With GGA-PBEsol, we obtain for Rb2Zn2AsP (space group P-3m1) (2 + 2 superlattice) a volume of 26.7 Å³/atom.
In the lab, PdAl (phase not stated) shows a formation enthalpy of -180 kJ/mol. With SevenNet-0 (machine-learned potential), we obtain for B2 PdAl (space group No. 221) an enthalpy of formation of -0.89 eV atom⁻¹.
With r2SCAN+rVV10, we obtain for Hf2CoSb (space group No. 11) a volume of 19.0 Å³/atom.
Calculations on CoNiPt2 (space group No. 47) ((4+4) SL) with EAM (force field) yield a volume of 12.7 Å³/atom.